At the PBEsol+D3(BJ) level, a neutral Cl vacancy (next to 1 Cd and 2 Zn) in Zn3CdCl8 (R-3m) (24-atom cell) (remark: doubtful: the moment doesn't fit the electron count, so bands are partly filled on this k-mesh) shows a total spin magnetic moment of the cell of 0.778 μB and a largest local spin magnetic moment μ_spin of 0.169 μB.
According to RPBE, a neutral vacant Ge site (site 1 of 2) in Ge2 Hf1 O8 Si1 (P2, no. 3) (calculated in a cell of 24 atoms) has a total spin magnetic moment of the cell of 4 μB and a largest local spin magnetic moment μ_spin of 0.625 μB.
According to AM05, a neutral vacant Cd site in zinc blende cadmium sulfide (F-43m, no. 216) (calculated in a cell of 32 atoms) (remark: doubtful: the moment doesn't fit the electron count, so bands are partly filled on this k-mesh) has a total spin magnetic moment of the cell of 0.797 μB and a largest local spin magnetic moment μ_spin of 0.125 μB.
At the DFT-PBEsol level, P incorporated on the O sublattice (site 1 of 4) in aluminum tantalate (C2/m, no. 12) (1 of 24 replaced) shows a total spin magnetic moment of the cell of 1 μB and a largest local spin magnetic moment μ_spin of 0.346 μB.